When the (010) surface plane of Cs6TaO4 (cesium tantalum oxide) (No. 20) is calculated with r²SCAN+rVV10 (remark: perhaps lowered by a distortion), the surface energy is 0.14 J/m².

When the (101) surface plane of Sn2Nb2O7 (tin niobium oxide) (No. 122) is calculated with r²SCAN, the surface energy is 0.34 J/m².

We ran r²SCAN on the (10-11) surface plane of Fe-Ga compound Fe8Ga (No. 148) and found that its surface energy is 2.35 J/m².

When the (102) surface plane of Sc2Ge2O7 (scandium pyrogermanate) (No. 92) is calculated with r²SCAN, the surface energy is 1.25 J/m².

When MnIn23As8Se23Br(112) surface (No. 8) is calculated with r²SCAN+rVV10 (remark: perhaps lowered by a distortion), the surface energy is 0.67 J/m².

When the (010) surface plane of Sr-Rh compound Sr3Rh4 (No. 71) is calculated with GGA-PBEsol, the surface energy is 0.46 J/m².

When the (01-11) surface of V2C (P-3m1) is calculated with r²SCAN, the surface energy is 2.65 J/m².

We ran r²SCAN on the (010) surface plane of Ti-V-Pt compound TiV3Pt8 (No. 38) and found that its surface energy is 2.20 J/m².

We ran r²SCAN on the (001) surface of La3Fe2Sb6 (Cmme) and found that its surface energy is 0.89 J/m².

We ran r²SCAN on the (010) surface plane of TiNiB3 (titanium nickel boride) (No. 63) and found that its surface energy is 2.12 J/m².

When the (001) surface plane of Ni-Tl-Bi compound NiTlBi2 (No. 62) (spin polarisation off) is calculated with r²SCAN, the surface energy is 0.18 J/m².

When the (100) surface plane of Zr-Pt-Au compound ZrPtAu2 (No. 59) is calculated with r²SCAN, the surface energy is 1.44 J/m².

We ran r²SCAN on the (116) surface of V2W2IrPt3 (I-4m2) and found that its surface energy is 2.83 J/m².

We ran r²SCAN on the (201) surface plane of BaHfV2O8 (barium hafnium vanadium oxide) (No. 12) and found that its surface energy is 0.59 J/m².

We ran r²SCAN on the (101) surface plane of RbNb3Mo2O14 (rubidium niobium molybdenum oxide) (No. 44) (remark: perhaps lowered by a distortion) and found that its surface energy is 0.65 J/m².

When the (110) surface plane of VSe2 (vanadium diselenide) (No. 58) is calculated with r²SCAN+rVV10, the surface energy is 0.88 J/m².

When CdZnSiO4(010) surface (No. 62) is calculated with r²SCAN, the surface energy is 0.97 J/m².

We ran r²SCAN on Mg3Se2S(20-21) surface (No. 194) and found that its surface energy is 0.69 J/m².

We ran r²SCAN on the (0001) surface of BaPd2Sn (P63/mmc) and found that its surface energy is 0.77 J/m².

We ran r²SCAN on the (221) surface plane of La2BeB7 (lanthanum beryllium boride) (No. 100) and found that its surface energy is 1.78 J/m².

When the (331) surface plane of CaAuSb (calcium gold antimonide) (No. 216) is calculated with r²SCAN, the surface energy is 0.82 J/m².

We ran r²SCAN+rVV10 on the (331) surface plane of Zr-Ta-Ru compound ZrTaRu2 (No. 225) and found that its surface energy is 2.49 J/m².

We ran r²SCAN on Na6Mg2Al2HfSnO12(10-2) surface (No. 5) and found that its surface energy is 0.88 J/m².

When the (120) surface plane of Ni-Ir-Sn compound NiIrSn2 (No. 58) (spin polarisation off) is calculated with r²SCAN+rVV10, the surface energy is 1.60 J/m².

When LuSiO2N(110) surface (No. 15) is calculated with r²SCAN, the surface energy is 1.46 J/m².

When the (10-11) surface of MgZn2As2 (P-3m1) is calculated with r²SCAN, the surface energy is 0.47 J/m².

We ran r²SCAN on the (112) surface plane of RbBa2VO5 (rubidium barium vanadium oxide) (No. 140) and found that its surface energy is 0.56 J/m².

When the (110) surface plane of Ba-Pt-Bi compound Ba4Pt2Bi (No. 122) is calculated with r²SCAN+rVV10, the surface energy is 0.54 J/m².

When double perovskite Ba2CaTeO6(100) surface is calculated with r²SCAN, the surface energy is 1.16 J/m².

When the (01-12) surface plane of NaAgSc2O4 (sodium silver scandium oxide) (No. 164) is calculated with r²SCAN+rVV10, the surface energy is 1.04 J/m².

We ran r²SCAN on the (11-20) surface plane of Li4Zn3S5 (lithium zinc sulfide) (No. 160) and found that its surface energy is 0.51 J/m².

We ran r²SCAN on the (112) surface plane of W-Co-Ni compound WCoNi2 (No. 139) and found that its surface energy is 2.57 J/m².